Calculated properties

- F_O in low-density a-InGaZnO₄ (4.75 g/cm³), at an O site originally bonded to Ga at 1.83 Å, Zn at 2.00 Å, In at 2.06 Å: HISS (remark: a learned potential made the glass; not checked against measurements; one site in one model) Fermi level, counted upwards from the conduction band minimum, at which the ion takes two electrons and parts into a neutral O vacancy and a distant ion (charge +1) -0.23 eV